Simulation summary

scalar-relativistic r2SCAN gives an isolated neutral P–Ca atom pair (lowest-lying state found, unrestricted orbitals) a ⟨S²⟩ at 0.15 Å of 3.75, a ⟨S²⟩ at 0.2 Å of 3.75, a ⟨S²⟩ at 0.25 Å of 3.75, a ⟨S²⟩ at 0.3 Å of 3.75, a ⟨S²⟩ at 0.35 Å of 0.75 and a ⟨S²⟩ at 0.4 Å of 0.75.
scalar-relativistic r2SCAN predicts that an isolated neutral Cs–Os atom pair (lowest-lying state found, unrestricted orbitals) has a ⟨S²⟩ at 2.6 Å of 3.79.
scalar-relativistic r2SCAN predicts that an isolated neutral Kr–Mo atom pair (lowest-lying state found, unrestricted orbitals) has a ⟨S²⟩ at 1.3 Å of 2.01, a ⟨S²⟩ at 1.4 Å of 6.02, a ⟨S²⟩ at 1.5 Å of 6.02, a ⟨S²⟩ at 1.6 Å of 6.03, a ⟨S²⟩ at 1.8 Å of 6.03 and a ⟨S²⟩ at 2 Å of 6.04.
scalar-relativistic r2SCAN gives an isolated neutral Lu–Os atom pair (lowest-lying state found, unrestricted orbitals) a ⟨S²⟩ at 1 Å of 0.76, a ⟨S²⟩ at 1.1 Å of 0.76, a ⟨S²⟩ at 1.2 Å of 0.76, a ⟨S²⟩ at 1.3 Å of 0.76, a ⟨S²⟩ at 1.4 Å of 0.76 and a ⟨S²⟩ at 1.5 Å of 0.76.
scalar-relativistic r2SCAN predicts that an isolated pair of neutral Pd and Os atoms (lowest electronic state found, spin-unrestricted) has a ⟨S²⟩ at 0.4 Å of 6.01, a ⟨S²⟩ at 0.45 Å of 2.23, a ⟨S²⟩ at 0.5 Å of 2.02, a ⟨S²⟩ at 0.6 Å of 6.01, a ⟨S²⟩ at 0.7 Å of 2.66 and a ⟨S²⟩ at 0.8 Å of 2.06.
scalar-relativistic r2SCAN gives an isolated pair of neutral Ti and Re atoms (lowest electronic state found, spin-unrestricted) a ⟨S²⟩ at 0.7 Å of 0.75, a ⟨S²⟩ at 0.8 Å of 0.75, a ⟨S²⟩ at 0.9 Å of 0.75, a ⟨S²⟩ at 1 Å of 0.75, a ⟨S²⟩ at 1.1 Å of 0.75 and a ⟨S²⟩ at 1.2 Å of 0.75.
scalar-relativistic r2SCAN predicts that an isolated pair of neutral Fe and Rb atoms (lowest electronic state found, spin-unrestricted) has a ⟨S²⟩ at 1.2 Å of 0.75, a ⟨S²⟩ at 1.3 Å of 0.76, a ⟨S²⟩ at 1.4 Å of 0.76, a ⟨S²⟩ at 1.5 Å of 0.77, a ⟨S²⟩ at 1.6 Å of 0.82 and a ⟨S²⟩ at 1.8 Å of 3.84.
scalar-relativistic r2SCAN predicts that an isolated neutral Ca–La atom pair (lowest-lying state found, unrestricted orbitals) has a ⟨S²⟩ at 1.2 Å of 8.76, a ⟨S²⟩ at 1.3 Å of 8.76, a ⟨S²⟩ at 1.4 Å of 8.76, a ⟨S²⟩ at 1.5 Å of 3.76, a ⟨S²⟩ at 1.6 Å of 3.76 and a ⟨S²⟩ at 1.8 Å of 3.77.
scalar-relativistic r2SCAN predicts that an isolated neutral Hg–Pb atom pair (lowest-lying state found, unrestricted orbitals) has a ⟨S²⟩ at 2.8 Å of 2.01.
scalar-relativistic r2SCAN predicts that an isolated neutral Sc–Au atom pair (lowest-lying state found, unrestricted orbitals) has a ⟨S²⟩ at 0.7 Å of 2.02, a ⟨S²⟩ at 0.8 Å of 2.02, a ⟨S²⟩ at 0.9 Å of 2.02, a ⟨S²⟩ at 1 Å of 2.02, a ⟨S²⟩ at 1.1 Å of 2.02 and a ⟨S²⟩ at 1.2 Å of 2.02.
scalar-relativistic r2SCAN gives an isolated pair of neutral Na and W atoms (lowest electronic state found, spin-unrestricted) a ⟨S²⟩ at 0.6 Å of 3.76, a ⟨S²⟩ at 0.7 Å of 0.81, a ⟨S²⟩ at 0.8 Å of 0.79, a ⟨S²⟩ at 0.9 Å of 0.76, a ⟨S²⟩ at 1 Å of 0.79 and a ⟨S²⟩ at 1.1 Å of 3.81.
scalar-relativistic r2SCAN gives an isolated pair of neutral N and Ca atoms (lowest electronic state found, spin-unrestricted) a ⟨S²⟩ at 0.1 Å of 3.75, a ⟨S²⟩ at 0.125 Å of 3.75, a ⟨S²⟩ at 0.15 Å of 3.75, a ⟨S²⟩ at 0.2 Å of 3.75, a ⟨S²⟩ at 0.25 Å of 3.75 and a ⟨S²⟩ at 0.3 Å of 0.75.
scalar-relativistic r2SCAN predicts that an isolated neutral Mo–Tc atom pair (lowest-lying state found, unrestricted orbitals) has a ⟨S²⟩ at 0.3 Å of 3.76, a ⟨S²⟩ at 0.35 Å of 0.76, a ⟨S²⟩ at 0.4 Å of 1.49, a ⟨S²⟩ at 0.45 Å of 3.76, a ⟨S²⟩ at 0.5 Å of 3.76 and a ⟨S²⟩ at 0.6 Å of 3.76.
scalar-relativistic r2SCAN predicts that an isolated pair of neutral V atoms (lowest electronic state found, spin-unrestricted) has a ⟨S²⟩ at 0.5 Å of 2.01, a ⟨S²⟩ at 0.6 Å of 0.00, a ⟨S²⟩ at 0.7 Å of 2.00, a ⟨S²⟩ at 0.8 Å of 0.00, a ⟨S²⟩ at 0.9 Å of 0.00 and a ⟨S²⟩ at 1 Å of 0.00.
scalar-relativistic r2SCAN gives an isolated neutral N–N atom pair (lowest-lying state found, unrestricted orbitals) a ⟨S²⟩ at 0.25 Å of 2.00, a ⟨S²⟩ at 0.3 Å of 2.00, a ⟨S²⟩ at 0.35 Å of 0.00, a ⟨S²⟩ at 0.4 Å of 0.00, a ⟨S²⟩ at 0.45 Å of 0.00 and a ⟨S²⟩ at 0.5 Å of 0.00.
scalar-relativistic r2SCAN gives an isolated neutral Si–Sc atom pair (lowest-lying state found, unrestricted orbitals) a ⟨S²⟩ at 0.15 Å of 3.75, a ⟨S²⟩ at 0.2 Å of 3.75, a ⟨S²⟩ at 0.25 Å of 3.75, a ⟨S²⟩ at 0.3 Å of 3.75, a ⟨S²⟩ at 0.35 Å of 0.75 and a ⟨S²⟩ at 0.4 Å of 0.75.
scalar-relativistic r2SCAN predicts that an isolated neutral Ga–Ir atom pair (lowest-lying state found, unrestricted orbitals) has a ⟨S²⟩ at 0.35 Å of 2.00, a ⟨S²⟩ at 0.4 Å of 2.01, a ⟨S²⟩ at 0.45 Å of 2.00, a ⟨S²⟩ at 0.5 Å of 0.00, a ⟨S²⟩ at 0.6 Å of 0.00 and a ⟨S²⟩ at 0.7 Å of 0.00.
scalar-relativistic r2SCAN gives an isolated pair of neutral B and Ti atoms (lowest electronic state found, spin-unrestricted) a ⟨S²⟩ at 0.35 Å of 0.75, a ⟨S²⟩ at 0.4 Å of 0.75, a ⟨S²⟩ at 0.45 Å of 0.75, a ⟨S²⟩ at 0.5 Å of 0.75, a ⟨S²⟩ at 0.6 Å of 0.75 and a ⟨S²⟩ at 0.7 Å of 0.75.
scalar-relativistic r2SCAN predicts that an isolated neutral Br–Sr atom pair (lowest-lying state found, unrestricted orbitals) has a ⟨S²⟩ at 1.3 Å of 3.75, a ⟨S²⟩ at 1.4 Å of 0.76, a ⟨S²⟩ at 1.5 Å of 0.75, a ⟨S²⟩ at 1.6 Å of 0.75, a ⟨S²⟩ at 1.8 Å of 0.75 and a ⟨S²⟩ at 2 Å of 0.75.
scalar-relativistic r2SCAN gives an isolated neutral F–Rb atom pair (lowest-lying state found, unrestricted orbitals) a ⟨S²⟩ at 0.15 Å of 2.00, a ⟨S²⟩ at 0.2 Å of 2.00, a ⟨S²⟩ at 0.25 Å of 2.00, a ⟨S²⟩ at 0.3 Å of 2.00, a ⟨S²⟩ at 0.35 Å of 0.00 and a ⟨S²⟩ at 0.4 Å of 0.00.
scalar-relativistic r2SCAN gives an isolated pair of neutral Si and Zr atoms (lowest electronic state found, spin-unrestricted) a ⟨S²⟩ at 0.5 Å of 2.01, a ⟨S²⟩ at 0.6 Å of 2.01, a ⟨S²⟩ at 0.7 Å of 2.01, a ⟨S²⟩ at 0.8 Å of 2.01, a ⟨S²⟩ at 0.9 Å of 2.02 and a ⟨S²⟩ at 1 Å of 2.02.
scalar-relativistic r2SCAN gives an isolated pair of neutral F and Ge atoms (lowest electronic state found, spin-unrestricted) a ⟨S²⟩ at 1 Å of 0.76, a ⟨S²⟩ at 1.1 Å of 0.76, a ⟨S²⟩ at 1.2 Å of 0.76, a ⟨S²⟩ at 1.3 Å of 0.76, a ⟨S²⟩ at 1.4 Å of 0.76 and a ⟨S²⟩ at 1.5 Å of 0.76.
scalar-relativistic r2SCAN predicts that an isolated pair of neutral Mn and Sr atoms (lowest electronic state found, spin-unrestricted) has a ⟨S²⟩ at 2 Å of 4.28, a ⟨S²⟩ at 2.2 Å of 4.67, a ⟨S²⟩ at 2.4 Å of 5.02, a ⟨S²⟩ at 2.6 Å of 9.16, a ⟨S²⟩ at 2.8 Å of 9.26 and a ⟨S²⟩ at 3 Å of 9.34.
scalar-relativistic r2SCAN predicts that an isolated neutral Pd–W atom pair (lowest-lying state found, unrestricted orbitals) has a ⟨S²⟩ at 0.4 Å of 6.01, a ⟨S²⟩ at 0.45 Å of 6.01, a ⟨S²⟩ at 0.5 Å of 6.01, a ⟨S²⟩ at 0.6 Å of 12, a ⟨S²⟩ at 0.7 Å of 12 and a ⟨S²⟩ at 0.8 Å of 6.18.